DFT results

crystal & space group & system & functional & result \\
\hline
GaIn$_{3}$Te$_{2}$Se$_{2}$ & P3m1 & $\mathrm{Cl_{Se}}$ defect (site 4 of 4), 1 in 12 & HSE06+D3(BJ) & calculated width of the largest electronic gap close to E$_{F}$ 0.361 eV; calculated gap between the highest occupied and lowest unoccupied levels 0.000 eV \\
Nb$_{3}$Ti$_{7}$ & - & thin film exposing the (100) face, about 13 Å thick (on the ordered crystal's own axes), with Ta for the outermost Ti & r²SCAN & D(E) averaged from about 0.2 eV below to about 0.2 eV above E$_{F}$ 1.445 states/eV per atom \\